Within r²SCAN, Hg6NaF12 in R-3 is found to have a 5d-projected local density of states at the Fermi level per eV per mercury atom of 0.001 and a 2p-projected local density of states at the Fermi level per eV per fluorine atom of 0.027.
Within r²SCAN, GdLa15O24 in C2 is found to have a bandgap pressure coefficient αP of 4.2 meV/GPa, a calculated band gap volume deformation potential of -0.51 eV, a slope of ln(magnetic moment) vs. ln(volume) of 0.02 and an incompressibility K of 120 GPa.